Calculated properties

Q: What does r2SCAN+rVV10 give for the reaction In-O + HBr → In-Br + H-O of one molecule with one In-O bond in In2O3 (amorphous) (one scissile bond of 2.06 Å selected for a low-lying transition state, with 5 O around the target In and 3 In around the leaving O, whose other bonds are at 119° and 122° to it) (remark: this method missed its lab check on reaction energies; a learned potential made the glass; other bonds change too; the search is unsure in glasses with a metal; the molecule falls apart with no barrier; the attacked bond doesn't fully break; includes a lasting rearrangement of the glass)?
A: The G(products) − G(reactants) at 25 °C with each gas at 1 bar is 0.87 eV, the G(products) − G(reactants) at 400 °C with each gas at 1 bar is 1.47 eV and the G(products) − G(reactants) at 900 °C with each gas at 1 bar is 2.26 eV.

Task: estimate the DFT-r2SCAN result for tetragonal (P42/nmc) HfO2 with Ba on 3.12% of the cation sites and Ta on 6.25% of the cation sites (stress-free, one quasi-random Hf29Ta2BaO64 cell) (remark: the same calculation in r2SCAN+rVV10 missed its lab check; the tetragonal cell is distorted, and is tetragonal only on average).
Answer: energy difference from the polar Pca2_1 phase, E − E(Pca2_1) 46.2 meV per formula unit

Q: What does PBEsol on HSE06 geometries give for the Tc_Al defect in AlN (charge +2, spin 1, about C3v symmetry, nucleus: Al with 4 N at 1.87 to 1.96 Å, 3.19 Å from the atom with the most spin, mean of 3 alike) (remark: the isotropic part lacks core polarization)?
A: The ²⁷Al isotropic hyperfine coupling constant is 6.87 MHz and the ²⁷Al dipolar hyperfine coupling b (A_∥ = a_iso + 2b) is 1.45 MHz.

Task: estimate the binary-encounter-Bethe (BEB) theory on G0W0 levels//ωB97X-D3(BJ) result for gaseous LaCp2 (name: bis(cyclopentadienyl)lanthanum) (remark: not checked against measurements).
Answer: peak electron-impact TICS 33.1 Å² and energy of the electron-impact ionisation cross-section maximum 64 eV